Calculated properties

Ta2TiGe2Si4 in C222 was studied in PBE, where its average distance from Ti to its 10 nearest neighbors equals 2.727 Å.